DFT results

Compound & Space group & Case & Method & Remark & Result \\
\hline
bare Ru(0001) & - & reaction RuCpEt(CO)2 → Ru(C5H5)Et(CO)* + CO* (RuCpEt(CO)2 = dicarbonyl(cyclopentadienyl)(ethyl)ruthenium) at a full inhibitor layer of acetic acid (bound by AcOH → C2H3O2* + ½ H2; 7.6 per nm²), less one molecule per cell,, 1.57 nm² cell, gas at 10 Pa & transition-state theory on r²SCAN+rVV10 & not checked against measurements; a structure isn't fully relaxed; from a constrained structure, not a true saddle; with estimated vibrations & log10 of the prefactor of the reaction from the adsorbed state in s⁻¹ at 250 °C 11.1; decadic logarithm of the rate coefficient in s⁻¹ for reaction out of the adsorbed state at 250 °C -11.6 \\
melt-quenched amorphous InGaZnO$_4$ (quench rate 270 K/ps) & - & O atom (bonded to 1 In and 3 Zn; 3.26 Å from the defect) at an O vacancy (charge +2; the missing O was bonded to 2 In and 1 Ga; nearest metals In at 2.6 Å, In at 2.6 Å, Zn at 2.8 Å, In at 2.9 Å and Ga at 3.1 Å) & HSE06 on r²SCAN geometries & such values missed their lab check; a learned potential made the glass & C_Q(¹⁷O) 1.96 MHz \\
α-cristobalite SiO2(101) with 4.9 single silanols per nm² & - & reaction O-Si(nPr)Cl2* + H2O + H2O → O-Si(nPr)Cl(OH)* + HCl + H2O (co-reactant's ligand exchange; following O-H* + Si(nPr)Cl3 → O-Si(nPr)Cl2* + HCl; the grafted Si is bonded to one O of the surface), 1.63 nm² cell & r²SCAN+rVV10 & - & bond distance of the new Si-O bond in the product state 1.60 Å \\
amorphous form of Ga$_2$O$_3$ & - & Ga atom (bonded to 4 O; 3.07 Å from the defect) at an O vacancy holding two H (charge +2; as one H on metal and a hydroxyl; the missing O was bonded to 3 Ga; nearest metals Ga at 1.8 Å, Ga at 1.9 Å, Ga at 2.4 Å, Ga at 3.1 Å and Ga at 3.5 Å) & HSE06 on r²SCAN geometries & such values missed their lab check; a learned potential made the glass & C_Q(⁷¹Ga) 28.1 MHz \\
monoclinic HfO2 & P21/c & Rh on Hf's site, net spin 2 μB at charge +1 and 1 μB at charge 0 & HISS + one-dimensional multiphonon theory with HSE06 coupling & the spin is unsure; the carrier changes its orbital on the way; the host also self-traps holes; such values missed their lab check badly, and real capture can be far faster & hole capture cross section by direct multiphonon emission at room temperature for the defect in charge state 0 5.4e-16 cm² \\
an O dangling bond (backed by two Al) with added H near the interface of amorphous Al2O3 on monolayer MoS2 & - & 0.9 Å into the amorphous Al2O3 from interface 2 & HISS & one site in one model; shallow levels aren't counted; a lower structure may be missing & q (stable for all E$_F$ in the 1L-MoS$_2$ gap) 0.00 e \\
isolated system of one neutral krypton atom and one neutral tin atom & - & lowest electronic state found, spin-unrestricted & scalar-relativistic r²SCAN & - & ⟨S^2⟩ at 0.7 Å separation 2.02; ⟨S^2⟩ at 0.8 Å separation 2.02; ⟨S^2⟩ at 0.9 Å separation 2.02; ⟨S^2⟩ at 1 Å separation 2.01; ⟨S^2⟩ at 1.1 Å separation 2.01; ⟨S^2⟩ at 1.2 Å separation 2.01 \\
Cl-capped silicon (100)-(2×1) surface, one Cl on each atom of the dimers & - & reaction AsH3 → AsH2* + H* (opening one of the surface's Si-Si bonds), 1.18 nm² cell, gas at 10 Pa & transition-state theory on rev-vdW-DF2//r²SCAN+rVV10 & this method missed its lab check on sticking probabilities; the product can fall back, so it assumes a further step that takes 1 s; with estimated vibrations & common logarithm of the net per-site reaction rate in s⁻¹ at 150 °C, competition from other reactions ignored -20.8; common logarithm of the net per-site reaction rate in s⁻¹ at 250 °C, competition from other reactions ignored -16.8; common logarithm of the net per-site reaction rate in s⁻¹ at 350 °C, competition from other reactions ignored -15.7; common logarithm of the net per-site reaction rate in s⁻¹ at 450 °C, competition from other reactions ignored -15.4 \\